DFT results

compound; symmetry; theory; remark; calculated energy difference ΔE_g between the smallest direct and fundamental band gaps in TASK [eV]
SiSe; Cmc21; TASK; -; 0.06
orthorhombic GaSbO4 (gallium antimonate); Cmmm; TASK; -; 0.00
Tb(SeO3)F; P21/m; TASK; 4f levels left out; 0.12
cubic BaSrMgWO6; F-43m; TASK; -; 0.06
orthorhombic lanthanum indium oxide; Pnma; TASK; -; 0.00
ScAlCO; P63mc; TASK; -; 1.26
orthorhombic La2ZrO5; Pnma; TASK; -; 0.00
LaGeSe3; P21/c; TASK; -; 0.15
rhombohedral BaMg6O(AsO4)4; R-3m; TASK; -; 0.06
monoclinic ReSbO6; P21/m; TASK; -; 0.01
beta-Ca3Al2N4; -; TASK; -; 0.00
orthorhombic RbSm2CuSe4; Cmcm; TASK; 4f levels left out; 0.11
tetragonal MgGa2SiN4; I-42m; TASK; -; 0.20
c-trizirconium tetranitride; -; TASK; -; 0.00
trigonal SrGeTeO6; P312; TASK; -; 0.19